DFT results

Within r2SCAN+U shifted to the HSE06 gap, Co₂Mn₃CrP₆O₂₄ in P1 is found to have a computed blueshift of the absorption onset from the bandgap of 0.19 eV, a direct absorption onset at α = 10 μm⁻¹ of 2.61 eV, a direct absorption coefficient at 589 nm of 0.00 per μm and an ideal solar cell efficiency for a 0.5 μm thick absorber with direct absorption only of 16.0 %.
C₃₄H₂₄N₆O₁₀Zn₂ in P1̄ was studied in r2SCAN+rVV10, where its elastic stiffness C24 equals 8.9 GPa, its elastic stiffness C25 equals -0.6 GPa, its elastic stiffness C26 equals -0.4 GPa, its elastic stiffness C34 equals 17.4 GPa, its elastic stiffness C35 equals -2.8 GPa and its elastic stiffness C36 equals -3.8 GPa.
Within DFT-r2SCAN, GaCoZr in P6̄2m is found to have a per-atom electron population of the occupied Zr(4d) states of 3.1, an occupied Zr 4d band center relative to the Fermi level of -1.98 eV, a per-atom electron population of the occupied Co(3d) states of 7.7, an occupied Co 3d band center relative to the Fermi level of -2.06 eV, a per-atom electron population of the occupied Ga(4s) states of 1.2 and an occupied Ga 4s band center relative to the Fermi level of -6.78 eV.
Within DFT-r2SCAN, Ca2NiCu3Sn4 in P-4m2 is found to have a reflectivity at 450 nm of 47 %, a reflectivity at 550 nm of 43 %, a reflectivity at 633 nm of 61 % and a reflectivity at 650 nm of 63 %.
Within DFT-r2SCAN, Ag5Au3 in I-4m2 is found to have a ħω_p of 7.95 eV, a √⟨v_F²⟩ of 13.0 ×10⁵ m/s, a λ × ρ0 of 10.6 ×10⁻¹⁶ Ω m², a lowest free-carrier plasma energy of 7.73 eV, a max. plasma freq. of 8.38 eV and a ρλ along the most favorable axis of 9.48 ×10⁻¹⁶ Ω m².
Within DFT-r2SCAN, Al₂Ca₅ in Ibam is found to have an absorptive part of the interband relative permittivity at 3 eV of 5.2 and an absorptive part of the interband relative permittivity at 5 eV of 3.0.
In experiments on Mn2CaO4 (marokite, Pbcm), the refractive index is 2.1 (single crystal, at 589 nm, least principal value, approximate value). Mn₂CaO₄ in Cmcm was studied in r2SCAN+U shifted to the HSE06 gap, where its n(0) equals 2.40, its electronic dielectric constant equals 5.78, its optical birefringence (λ → ∞) equals 0.323, its birefringence value (Δn) at λ = 589 nm equals 1.401, its direct absorption onset at α = 1 μm⁻¹ equals 1.63 eV and its computed blueshift of the absorption onset from the bandgap equals 0.00 eV.
Tl3Cr2HfSe6 in C2/m was studied in DFT-r2SCAN, where its chromium site moment equals 3.13 μB and its hafnium site moment equals 0.04 μB.